Calculated properties

formula & system & theory & remark & result \\
\hline
free-standing HfO2 slab (parent phase: monoclinic P21/c, orientation: (-111), cation layers: 6) & bare, doped with 1 Mg for Hf and 1 O vacancy per 44 Å² cell, dopants in the second cation layer & one-shot HSE06 on r2SCAN+rVV10 orbitals and geometries & not checked against measurements; includes a move of the O vacancy to the surface & solution energy (taking up rock-salt MgO and giving off monoclinic HfO2) 1.285 eV per Mg \\
substrate-free Hf0.5Zr0.5O2 film 6 cation layers thick, cut parallel to the (101) plane of the tetragonal P42/nmc crystal & indexed on a 3.6 × 3.6 × 5.2 Å cell, Hf and Zr in alternate planes, bare, doped with 1 Mg for Hf and 1 O vacancy per 45 Å² cell, dopants in the outermost cation layer & LDA on r2SCAN+rVV10 geometries & not checked against measurements; the doped film is only metastable & solution energy (taking up rock-salt MgO and giving off monoclinic HfO2) 0.193 eV per Mg; change on doping in the vacuum-level step (face near the dopants minus far face) -0.23 eV \\